Relaxed structures from a DFT study of V on Si's site at the C core of the Lomer edge dislocation in SiC (F-43m)

They can include metastable forms and reference structures, such as a clean host or a free molecule. Learned potentials proposed many of the starting structures, and made any amorphous part.

The defect in the dipole's cell (C280Si279V, charge +1), relaxed in r2SCAN:
560
Lattice="15.3561 -15.482 -1.5404 15.3562 15.482 1.5401 0 0 12.3218" pbc="T T T"
Si 15.32 -13.818 0.001
C 13.92 -12.651 0.001
C 16.971 -12.725 0
Si 15.75 -9.394 0.002
Si 18.828 -9.442 0.001
Si 12.738 -9.318 0.001
Si 9.729 -9.208 0
C 20.431 -8.353 0.001
C 14.277 -8.266 0
C 17.314 -8.304 0.001
C 8.188 -8.199 -0.001
C 11.27 -8.21 0
Si 6.65 -5.163 0.001
Si 9.726 -5.162 0.001
Si 12.733 -5.072 0
Si 15.728 -4.99 0
Si 18.814 -4.95 0.001
Si 21.956 -4.885 0.002
Si 25.116 -4.878 -0.002
C 8.188 -4.178 0.001
C 5.179 -4.06 0.001
C 11.196 -4.06 0
C 14.162 -3.907 0
C 17.211 -3.861 0.001
C 20.334 -3.792 0.001
C 26.745 -3.78 -0.004
C 23.533 -3.694 0.001
Si 7.039 -1.039 0.001
Si 9.338 -1.039 0.001
Si 4.181 -0.677 0.001
Si 12.197 -0.677 0.001
Si 1.132 -0.582 0.001
Si 15.246 -0.583 0.001
Si 18.348 -0.517 0.001
Si 28.743 -0.512 0.003
Si 21.537 -0.367 0.004
Si 25.546 -0.354 0.016
C 15.07 -14.905 1.541
Si 14.078 -11.561 1.541
Si 17.126 -11.631 1.541
C 18.761 -10.561 1.541
C 15.666 -10.489 1.541
C 12.679 -10.375 1.541
Si 8.187 -7.185 1.541
Si 11.272 -7.187 1.541
Si 14.286 -7.196 1.541
Si 17.324 -7.192 1.541
Si 20.432 -7.205 1.541
Si 23.542 -7.207 1.54
C 6.641 -6.179 1.541
C 9.734 -6.179 1.541
C 12.777 -6.12 1.541
C 15.786 -6.083 1.541
C 18.866 -6.075 1.541
C 21.986 -6.035 1.541
Si 8.188 -3.174 1.541
Si 5.252 -3.017 1.541
Si 11.124 -3.017 1.541
Si 14.038 -2.822 1.541
Si 17.091 -2.76 1.541
Si 20.249 -2.669 1.541
Si 26.839 -2.665 1.542
Si 23.534 -2.539 1.54
C 6.772 -2.049 1.541
C 9.604 -2.049 1.541
C 3.931 -1.758 1.541
C 12.445 -1.759 1.541
C 15.463 -1.671 1.541
C 18.556 -1.612 1.541
C 28.533 -1.609 1.54
C 21.767 -1.481 1.541
C 25.322 -1.48 1.542
Si 6.237 1.435 1.541
Si 10.141 1.435 1.541
Si 3.052 1.598 1.541
Si 13.326 1.598 1.541
Si 16.414 1.661 1.541
Si 19.434 1.757 1.542
Si 27.657 1.763 1.544
Si 22.251 2.085 1.544
C 8.188 2.41 1.541
C 4.781 2.656 1.541
C 11.595 2.656 1.541
C 14.762 2.757 1.541
C 17.814 2.828 1.541
C 20.7 3.045 1.541
C 26.388 3.046 1.541
C 23.543 3.319 1.541
Si 6.622 5.945 1.541
Si 9.753 5.946 1.541
Si 12.903 6.04 1.541
Si 15.983 6.085 1.541
Si 18.993 6.162 1.54
Si 22.004 6.271 1.539
C 8.187 7.113 1.541
C 11.299 7.132 1.54
C 14.417 7.179 1.54
C 17.455 7.217 1.54
C 20.463 7.27 1.539
Si 18.999 10.408 1.541
Si 12.915 10.536 1.538
Si 16.003 10.493 1.54
C 14.518 11.625 1.539
C 17.569 11.575 1.541
Si 24.834 2.089 1.552
Si 15.32 -13.818 3.08
C 13.92 -12.651 3.08
C 16.971 -12.725 3.081
Si 15.75 -9.394 3.079
Si 18.829 -9.442 3.08
Si 12.738 -9.318 3.08
Si 9.729 -9.208 3.081
C 20.432 -8.353 3.081
C 14.277 -8.266 3.081
C 17.315 -8.304 3.08
C 8.188 -8.199 3.082
C 11.27 -8.21 3.082
Si 6.65 -5.162 3.081
Si 9.726 -5.162 3.081
Si 12.733 -5.072 3.081
Si 15.729 -4.99 3.081
Si 18.817 -4.95 3.081
Si 21.961 -4.881 3.081
Si 25.121 -4.878 3.081
C 8.188 -4.178 3.081
C 5.179 -4.06 3.081
C 11.196 -4.06 3.081
C 14.163 -3.907 3.081
C 17.213 -3.861 3.081
C 20.336 -3.791 3.081
C 26.75 -3.788 3.081
C 23.542 -3.689 3.081
Si 7.039 -1.039 3.081
Si 9.338 -1.039 3.081
Si 4.18 -0.677 3.081
Si 12.197 -0.677 3.081
Si 1.131 -0.582 3.081
Si 15.247 -0.583 3.081
Si 18.35 -0.517 3.081
Si 28.741 -0.513 3.081
Si 21.544 -0.366 3.081
Si 25.546 -0.36 3.081
C 5.898 0.377 3.081
C 10.478 0.377 3.081
C 2.801 0.515 3.081
C 13.576 0.515 3.081
C 16.663 0.575 3.081
C 19.76 0.671 3.081
C 27.33 0.674 3.081
C 22.726 1.064 3.081
C 24.361 1.063 3.081
Si 8.188 3.577 3.081
Si 4.909 3.761 3.081
Si 11.467 3.762 3.081
Si 14.606 3.85 3.081
Si 17.655 3.917 3.081
Si 20.606 4.099 3.081
Si 26.481 4.103 3.081
Si 23.543 4.289 3.081
C 6.597 4.784 3.081
C 9.779 4.785 3.081
C 12.97 4.923 3.081
C 16.066 4.993 3.081
C 19.053 5.106 3.081
C 22.013 5.266 3.081
C 25.074 5.267 3.081
Si 11.296 8.28 3.08
Si 14.407 8.291 3.08
Si 17.445 8.285 3.081
Si 20.461 8.292 3.081
C 12.863 9.412 3.079
C 15.944 9.401 3.081
C 18.956 9.361 3.081
C 9.742 9.452 3.08
Si 14.641 12.725 3.081
Si 17.694 12.66 3.081
C 16.27 13.813 3.081
C 15.071 -14.904 4.621
Si 14.085 -11.556 4.615
Si 17.129 -11.63 4.62
C 18.762 -10.56 4.621
C 15.67 -10.486 4.619
C 12.679 -10.377 4.622
Si 8.188 -7.184 4.622
Si 11.272 -7.187 4.621
Si 14.286 -7.196 4.621
Si 17.324 -7.193 4.621
Si 20.432 -7.205 4.62
Si 23.542 -7.207 4.621
C 6.641 -6.178 4.621
C 9.734 -6.178 4.621
C 12.777 -6.12 4.621
C 15.786 -6.083 4.621
C 18.865 -6.075 4.621
C 21.986 -6.036 4.62
Si 8.188 -3.174 4.621
Si 5.252 -3.017 4.621
Si 11.124 -3.017 4.621
Si 14.038 -2.822 4.621
Si 17.091 -2.76 4.621
Si 20.249 -2.669 4.62
Si 26.839 -2.665 4.62
Si 23.534 -2.539 4.621
C 6.772 -2.049 4.621
C 9.604 -2.049 4.621
C 3.931 -1.758 4.621
C 12.445 -1.759 4.621
C 15.463 -1.671 4.621
C 18.556 -1.612 4.621
C 28.533 -1.609 4.621
C 21.767 -1.481 4.621
C 25.322 -1.48 4.62
Si 6.237 1.435 4.621
Si 10.141 1.435 4.621
Si 3.052 1.598 4.621
Si 13.326 1.598 4.621
Si 16.414 1.661 4.621
Si 19.434 1.757 4.62
Si 27.657 1.763 4.617
Si 22.251 2.085 4.618
Si 24.834 2.089 4.61
C 8.188 2.41 4.621
C 4.781 2.656 4.621
C 11.595 2.656 4.621
C 14.762 2.757 4.621
C 17.814 2.828 4.621
C 20.7 3.045 4.621
C 26.388 3.046 4.62
C 23.543 3.319 4.621
Si 6.622 5.946 4.621
Si 9.753 5.946 4.621
Si 12.903 6.041 4.621
Si 15.983 6.086 4.621
Si 18.993 6.162 4.621
Si 22.004 6.271 4.623
C 8.188 7.113 4.621
C 11.299 7.133 4.621
C 14.416 7.18 4.621
C 17.455 7.217 4.621
C 20.463 7.27 4.623
Si 18.999 10.409 4.621
Si 12.914 10.535 4.621
Si 16.002 10.493 4.621
C 14.518 11.624 4.621
C 17.569 11.575 4.621
Si 25.546 -0.353 6.146
C 24.352 1.058 6.148
Si 15.33 -13.814 6.158
C 16.976 -12.723 6.161
C 13.935 -12.64 6.155
Si 15.751 -9.395 6.16
Si 18.829 -9.442 6.161
Si 12.739 -9.319 6.161
Si 9.73 -9.207 6.162
C 20.432 -8.353 6.161
C 14.277 -8.266 6.161
C 17.315 -8.304 6.161
C 8.188 -8.198 6.162
C 11.271 -8.21 6.162
Si 6.65 -5.162 6.161
Si 9.726 -5.162 6.161
Si 12.733 -5.072 6.161
Si 15.728 -4.99 6.161
Si 18.814 -4.951 6.161
Si 21.956 -4.885 6.16
Si 25.116 -4.878 6.163
C 8.188 -4.177 6.161
C 5.179 -4.059 6.161
C 11.196 -4.059 6.161
C 14.163 -3.907 6.161
C 17.212 -3.861 6.161
C 20.334 -3.792 6.161
C 26.745 -3.78 6.165
C 23.533 -3.694 6.16
Si 7.039 -1.039 6.161
Si 9.338 -1.039 6.161
Si 4.181 -0.677 6.161
Si 12.197 -0.677 6.161
Si 1.132 -0.582 6.161
Si 15.246 -0.583 6.161
Si 18.348 -0.517 6.16
Si 28.743 -0.512 6.159
Si 21.537 -0.367 6.157
C 5.899 0.377 6.161
C 10.478 0.377 6.161
C 2.801 0.515 6.162
C 13.575 0.515 6.161
C 16.663 0.575 6.161
C 19.759 0.67 6.161
C 27.333 0.678 6.162
C 22.723 1.062 6.159
Si 8.188 3.577 6.161
Si 4.91 3.762 6.161
Si 11.467 3.761 6.161
Si 14.606 3.85 6.161
Si 17.655 3.917 6.161
Si 20.606 4.099 6.16
Si 26.481 4.102 6.158
Si 23.549 4.281 6.162
C 6.597 4.784 6.161
C 9.779 4.785 6.161
C 12.971 4.923 6.161
C 16.066 4.992 6.161
C 19.054 5.106 6.161
C 22.018 5.259 6.167
C 25.075 5.265 6.163
Si 11.296 8.28 6.162
Si 14.407 8.291 6.162
Si 17.445 8.286 6.162
Si 20.46 8.294 6.162
C 12.863 9.412 6.163
C 15.944 9.401 6.162
C 18.955 9.362 6.162
C 9.742 9.452 6.162
Si 14.641 12.725 6.161
Si 17.694 12.66 6.161
C 16.27 13.813 6.161
C 15.088 -14.899 7.701
Si 14.085 -11.556 7.701
Si 17.13 -11.629 7.701
C 18.762 -10.56 7.701
C 15.67 -10.487 7.701
C 12.678 -10.379 7.701
Si 8.188 -7.183 7.702
Si 11.272 -7.186 7.701
Si 14.286 -7.196 7.701
Si 17.323 -7.193 7.701
Si 20.431 -7.206 7.701
Si 23.541 -7.208 7.701
C 6.641 -6.178 7.701
C 9.734 -6.178 7.702
C 12.777 -6.12 7.701
C 15.786 -6.083 7.701
C 18.865 -6.075 7.701
C 21.984 -6.036 7.701
Si 8.188 -3.174 7.701
Si 5.253 -3.017 7.702
Si 11.124 -3.017 7.701
Si 14.038 -2.822 7.701
Si 17.089 -2.761 7.701
Si 20.241 -2.672 7.7
Si 26.848 -2.664 7.712
Si 23.503 -2.549 7.7
C 6.772 -2.048 7.702
C 9.604 -2.049 7.701
C 3.932 -1.758 7.702
C 12.444 -1.758 7.701
C 15.461 -1.671 7.701
C 18.553 -1.613 7.701
C 28.534 -1.603 7.705
C 21.758 -1.48 7.701
C 25.275 -1.488 7.69
Si 6.239 1.436 7.701
Si 10.141 1.435 7.701
Si 3.056 1.599 7.701
Si 13.326 1.598 7.701
Si 16.413 1.661 7.701
Si 19.431 1.756 7.7
Si 27.685 1.783 7.688
Si 22.245 2.085 7.691
Si 24.848 2.067 7.664
C 8.188 2.41 7.701
C 4.783 2.656 7.701
C 11.595 2.656 7.701
C 14.762 2.757 7.701
C 17.814 2.828 7.701
C 20.699 3.044 7.701
C 26.389 3.039 7.703
C 23.556 3.298 7.711
Si 6.622 5.945 7.701
Si 9.753 5.946 7.701
Si 12.903 6.04 7.702
Si 15.984 6.085 7.702
Si 18.993 6.162 7.702
Si 22.004 6.272 7.703
C 8.187 7.113 7.701
C 11.299 7.132 7.702
C 14.417 7.179 7.702
C 17.455 7.216 7.702
C 20.463 7.27 7.702
Si 18.999 10.409 7.701
Si 12.915 10.536 7.704
Si 16.003 10.493 7.702
C 14.518 11.625 7.703
C 17.569 11.575 7.702
Si 15.33 -13.814 9.245
C 16.976 -12.723 9.242
C 13.935 -12.64 9.248
Si 15.75 -9.395 9.243
Si 18.829 -9.442 9.242
Si 12.739 -9.319 9.242
Si 9.73 -9.207 9.241
C 20.431 -8.353 9.242
C 14.276 -8.266 9.241
C 17.314 -8.304 9.242
C 8.188 -8.198 9.241
C 11.271 -8.21 9.241
Si 6.65 -5.162 9.242
Si 9.726 -5.162 9.242
Si 12.733 -5.072 9.242
Si 15.728 -4.99 9.242
Si 18.813 -4.951 9.242
Si 21.954 -4.887 9.242
Si 25.115 -4.881 9.242
C 8.188 -4.177 9.242
C 5.179 -4.059 9.242
C 11.196 -4.059 9.242
C 14.162 -3.907 9.242
C 17.211 -3.861 9.242
C 20.332 -3.792 9.242
C 26.747 -3.788 9.242
C 23.532 -3.692 9.242
Si 7.04 -1.04 9.242
Si 9.338 -1.04 9.242
Si 4.184 -0.677 9.242
Si 12.196 -0.677 9.242
Si 1.141 -0.582 9.242
Si 15.245 -0.584 9.242
Si 18.342 -0.518 9.242
Si 28.767 -0.506 9.242
Si 21.511 -0.374 9.242
V 25.609 -0.325 9.242
C 5.901 0.378 9.242
C 10.478 0.377 9.242
C 2.806 0.516 9.242
C 13.575 0.515 9.242
C 16.66 0.575 9.242
C 19.752 0.669 9.242
C 27.403 0.733 9.242
C 24.251 0.977 9.242
C 22.691 1.068 9.242
Si 8.188 3.577 9.242
Si 4.91 3.762 9.242
Si 11.467 3.761 9.242
Si 14.607 3.85 9.242
Si 17.656 3.917 9.242
Si 20.607 4.098 9.242
Si 26.479 4.1 9.242
Si 23.549 4.282 9.242
C 6.597 4.784 9.242
C 9.779 4.785 9.242
C 12.971 4.922 9.242
C 16.067 4.992 9.242
C 19.054 5.105 9.242
C 22.019 5.259 9.242
C 25.075 5.264 9.242
Si 11.296 8.279 9.242
Si 14.408 8.289 9.242
Si 17.445 8.285 9.242
Si 20.46 8.294 9.242
C 12.864 9.41 9.242
C 15.944 9.4 9.242
C 18.955 9.362 9.242
C 9.741 9.451 9.242
Si 14.644 12.724 9.242
Si 17.695 12.66 9.242
C 16.271 13.813 9.242
C 15.071 -14.904 10.781
Si 14.085 -11.556 10.788
Si 17.129 -11.629 10.783
C 18.762 -10.56 10.782
C 15.67 -10.486 10.784
C 12.679 -10.377 10.781
Si 8.188 -7.184 10.782
Si 11.272 -7.187 10.782
Si 14.286 -7.196 10.782
Si 17.323 -7.193 10.782
Si 20.431 -7.206 10.782
Si 23.541 -7.208 10.782
C 6.641 -6.178 10.782
C 9.734 -6.178 10.782
C 12.777 -6.12 10.782
C 15.786 -6.083 10.782
C 18.865 -6.075 10.782
C 21.984 -6.036 10.782
Si 8.188 -3.174 10.782
Si 5.253 -3.017 10.782
Si 11.124 -3.017 10.782
Si 14.038 -2.822 10.782
Si 17.089 -2.761 10.782
Si 20.241 -2.672 10.783
Si 26.848 -2.664 10.771
Si 23.503 -2.549 10.783
C 6.772 -2.048 10.782
C 9.604 -2.049 10.782
C 3.932 -1.758 10.782
C 12.444 -1.759 10.782
C 15.461 -1.671 10.782
C 18.553 -1.612 10.782
C 28.534 -1.603 10.779
C 21.758 -1.48 10.782
C 25.275 -1.488 10.793
Si 6.239 1.436 10.782
Si 10.141 1.435 10.782
Si 3.056 1.599 10.783
Si 13.326 1.597 10.782
Si 16.413 1.661 10.782
Si 19.431 1.756 10.784
Si 27.685 1.783 10.796
Si 22.245 2.085 10.793
Si 24.848 2.067 10.819
C 8.188 2.409 10.782
C 4.783 2.656 10.782
C 11.595 2.656 10.782
C 14.762 2.757 10.782
C 17.814 2.828 10.782
C 20.699 3.044 10.783
C 26.389 3.039 10.78
C 23.556 3.299 10.772
Si 6.622 5.945 10.782
Si 9.753 5.945 10.782
Si 12.903 6.04 10.782
Si 15.984 6.084 10.782
Si 18.993 6.162 10.782
Si 22.004 6.272 10.78
C 8.187 7.113 10.782
C 11.299 7.132 10.782
C 14.417 7.178 10.782
C 17.455 7.216 10.782
C 20.463 7.27 10.781
Si 18.999 10.409 10.782
Si 12.916 10.531 10.782
Si 16.003 10.493 10.782
C 14.518 11.624 10.782
C 17.569 11.575 10.782
C 5.899 0.377 12.322
C 10.478 0.377 12.322
C 2.801 0.515 12.322
C 13.575 0.515 12.322
C 16.663 0.575 12.322
C 19.759 0.67 12.323
C 27.333 0.678 12.321
C 22.723 1.062 12.324
C 24.351 1.058 12.336
Si 8.188 3.577 12.322
Si 4.91 3.762 12.323
Si 11.467 3.761 12.322
Si 14.607 3.85 12.322
Si 17.655 3.917 12.323
Si 20.606 4.099 12.324
Si 26.481 4.102 12.326
Si 23.549 4.281 12.321
C 6.597 4.784 12.322
C 9.779 4.785 12.322
C 12.971 4.922 12.322
C 16.067 4.992 12.322
C 19.054 5.106 12.322
C 22.018 5.259 12.317
C 25.075 5.265 12.32
Si 11.296 8.279 12.322
Si 14.408 8.289 12.322
Si 17.445 8.285 12.322
Si 20.46 8.293 12.321
C 12.864 9.41 12.322
C 15.944 9.4 12.322
C 18.955 9.362 12.322
C 9.741 9.451 12.322
Si 14.644 12.724 12.322
Si 17.695 12.66 12.323
C 16.271 13.813 12.322
